Calculated properties

| compound | case | functional | remark | result |
|---|---|---|---|---|
| the aqueous cleavage of the Si-N bond of SiF3-N(SiH3)2 (a cluster model of silicon nitride) by acid hydrolysis with H3O⁺ | 6 further explicit waters, etchant at 1 mol/L, associative path | ωB97M-V/C-PCM//B3LYP-D4 | this method missed its lab check; probably too high, as the hydronium must stay beside the bond; ωB97M-V's Si-N barriers are far below those from measured etch rates | Gibbs free energy barrier at 25 °C (largest rise from the reactants or any preceding minimum) 52.4 kJ mol⁻¹; log10 of the Eyring rate constant per bond (s⁻¹) at 25 °C and 1 M etchant 3.6 |
| Zn segregant at the Al-terminated Rh(111)/α-Al₂O₃(0001) coincidence interface | areal solute density 1/0.75 nm⁻², commensurate 3:1 surface cells, θ = 30°, ε(Al₂O₃) = -2.2%, -2.2% | DFT (r2SCAN) | this method missed its lab check; an idealized interface, with no sites tried inside the Al2O3; the cell's two interfaces act on each other across the thin layer; the host has moments that may be an artifact | Rice-Wang change in work of separation per solute atom, solute on the Rh fracture surface (negative if embrittling) -0.24 eV; solute-induced change in work of separation, with the solute on the Rh side after fracture -0.05 J/m^2 |